Compound  Symmetry  Functional  Remark  Bulk elastic modulus [GPa]
RuNiSi4  P4/mmm, #123  MACE-MPA-0 (machine-learned potential)  doubtful: it relaxed to a cell whose proportions differ from the given one's by over 8%  168